cadmium germanium phosphide [R3m, no. 160] / DFT (r2SCAN) / formation energy per atom: 0.00 eV per atom [observed: CdGeP2 (I-42d): formation enthalpy -97.2 kJ/mol]
AgPN2 [I-42d] / PET-OMat-S+D3(BJ) (machine-learned potential) / formation energy per atom: -0.19 eV per atom
SnSeS [Pc, no. 7], 2/2 superlattice / PBEsol+D3(BJ) / direction-averaged hole mass m_h (harmonic mean): 0.643 m_0
Hf-Cr compound HfCr₂ [Fd3̄m, no. 227] / optB88-vdW / formation energy per atom: -0.10 eV per atom